First-principles data

Calculations on Li12Ta3BiO16 (R3m) with LDA (remark: doubtful: it includes the strain energy of another functional's geometry) yield an E_mix (ref. Li₃BiO₄ and Li₃TaO₄, both I4̄3m) of 3.908 meV atom⁻¹.